Simulation summary

Crystal  Symmetry  Case  Functional  Result
La2AlSi  Amm2  neutral Al self-interstitial, 48 atoms per supercell  r2SCAN+SOC  density of states within about 0.4 eV of the Fermi level 0.745 states/eV per atom
Hf4CoBi2  C2/c  Ru substituting for Co, 1 in 4  GGA-PBEsol  density of states within about 0.4 eV of the Fermi level 0.757 states/eV per atom
Cu3Au-type ScIr3  -  Hf substituting for Sc, 1/8 substitution  HSE06  density of states within about 0.4 eV of the Fermi level 0.716 states/eV per atom
Pt7Ag  Fm-3m  neutral antisite Pt on the Ag sublattice, 32 atoms per supercell  HSE06  density of states within about 0.4 eV of the Fermi level 1.032 states/eV per atom
RhWO5  Pmma  -  r²SCAN  density of states within about 0.4 eV of the Fermi level 0.257 states/eV per atom; spin polarisation near the Fermi level 14.21 %; largest spin moment on one atom 0.359 μB
Sr3Zn2Ga  P-3m1  -  GGA-PBEsol  density of states within about 0.4 eV of the Fermi level 0.639 states/eV per atom
Sr2Pt3ZnGe4  P-4m2  Co substituting for Pt (4-fold site), 16.7% Co  optB88-vdW  density of states within about 0.4 eV of the Fermi level 0.519 states/eV per atom
Ca2MgCu2  P-3m1  -  HSE06  density of states within about 0.4 eV of the Fermi level 0.577 states/eV per atom
Y8CN3  R-3m  La substituting for Y (next to 3 N), 1/32 substitution  HSE12s  density of states within about 0.4 eV of the Fermi level 0.557 states/eV per atom
Zr2PdSi2  Immm  -  r2SCAN+SOC  density of states within about 0.4 eV of the Fermi level 0.559 states/eV per atom
Sr2In3  C2/m  Ag substituting for In (9-fold site), 1/18 substitution  HSE06  density of states within about 0.4 eV of the Fermi level 0.580 states/eV per atom
Ti8Nb2CrSb5  C2  -  HSE12  density of states within about 0.4 eV of the Fermi level 0.480 states/eV per atom
Sr3YIr8  Cm  neutral He interstitial, 36 atoms per supercell  r2SCAN+SOC  density of states within about 0.4 eV of the Fermi level 0.772 states/eV per atom
B2 VRu  Pm-3m  Hf substituting for Ru, 12.5% Hf  WC  density of states within about 0.4 eV of the Fermi level 1.336 states/eV per atom
Ti3MoRuCo  P4mm  Nb substituting for Mo, 1/4 substitution  optB86b-vdW  density of states within about 0.4 eV of the Fermi level 0.839 states/eV per atom
CuBi4Te7  P-3m1  -  TM  density of states within about 0.4 eV of the Fermi level 0.436 states/eV per atom
Heusler LiNi2Ge  Fm-3m  Zn substituting for Ni, 1/16 substitution  AM05  density of states within about 0.4 eV of the Fermi level 0.551 states/eV per atom
SnPtS3Te  Cm  Bi substituting for Te (site 1 of 2), 1/4 substitution  LDA  density of states within about 0.4 eV of the Fermi level 0.254 states/eV per atom
chromium diboride  P6_3/mmc  neutral B vacancy defect (site 1 of 3), 48 atoms per supercell  HSE06  density of states within about 0.4 eV of the Fermi level 0.286 states/eV per atom
TaMnRuGa  F-43m  neutral Ga-on-Ru antisite, 32-atom cell  r²SCAN  density of states within about 0.4 eV of the Fermi level 0.521 states/eV per atom; spin polarisation near the Fermi level -72.28 %; net spin moment of the cell 6.989 μB; largest spin moment on one atom 2.618 μB
bismuth oxytelluride  I4/mmm  I substituting for Te, 1/5 substitution  GGA-PBEsol  density of states within about 0.4 eV of the Fermi level 0.134 states/eV per atom
Nb2MoSe4Te2  P3m1  -  r2SCAN+rVV10  density of states within about 0.4 eV of the Fermi level 0.649 states/eV per atom
Pt5Ge  C2/m  -  HSE06  density of states within about 0.4 eV of the Fermi level 0.529 states/eV per atom
TaNi7  P-6m2  Pd substituting for Ni (site 1 of 3), 1/21 substitution  LDA  density of states within about 0.4 eV of the Fermi level 1.395 states/eV per atom
V3S4  P63/m  Cl substituting for S (4-fold site), 6.25% Cl  HSE06  density of states within about 0.4 eV of the Fermi level 0.174 states/eV per atom
CsCl-type RhIn  Pm-3m  Sn substituting for In, 1/16 substitution  GGA-PBEsol  density of states within about 0.4 eV of the Fermi level 0.536 states/eV per atom
Ba5Bi2P  P-1  Sb substituting for Bi, 1/8 substitution  r²SCAN  density of states within about 0.4 eV of the Fermi level 0.565 states/eV per atom
NbAu2  P6/mmm  -  HSE12  density of states within about 0.4 eV of the Fermi level 0.232 states/eV per atom
Hf4C2AsTe  P-6m2  B substituting for C, 1/8 substitution  GGA-PBEsol  density of states within about 0.4 eV of the Fermi level 0.387 states/eV per atom
body-centered cubic vanadium metal  -  substitutional Pt, 12.5% Pt doping  vdW-DF3-opt1  density of states within about 0.4 eV of the Fermi level 1.125 states/eV per atom
ordered VSnS2.5Se1.5  Pm  -  vdW-DF2  density of states within about 0.4 eV of the Fermi level 0.537 states/eV per atom; spin polarisation near the Fermi level 54.11 %; largest spin moment on one atom 0.981 μB
Ca3Pt7Al2  C2/m  neutral antisite Al on the Ca sublattice (20-fold site), 36 atoms per supercell  r²SCAN  density of states within about 0.4 eV of the Fermi level 0.376 states/eV per atom